First-principles data

orthorhombic Ba2CaF6 in Immm; r2SCAN+D3(BJ)-ATM; cell volume per atom 17.4 Å^3/atom